| formula | space group | functional | result |
|---|---|---|---|
| Hf4ZnSi | P4/mcc | DFT-LDA | calculated density 12.47 g/cm³; density of states at the Fermi level 0.92 per eV per atom |
| SrTl3 | Pm-3m | GGA-PBE | calculated density 9.23 g/cm³; decomposition energy ΔEd (compound minus competing phases) 7 meV per atom; atomisation energy per atom 2.16 eV/atom; density of states at the Fermi level 0.62 per eV per atom |
| tetragonal KCuH₂ | #140 | r2SCAN meta-GGA | calculated density 2.78 g/cm³; decomposition energy ΔEd (compound minus competing phases) 130 meV per atom; atomisation energy per atom 2.42 eV/atom |
| rhombohedral MgPbSn | #160 | r2SCAN meta-GGA | calculated density 6.68 g/cm³; atomisation energy per atom 2.62 eV/atom; density of states at the Fermi level 0.204 per eV per atom |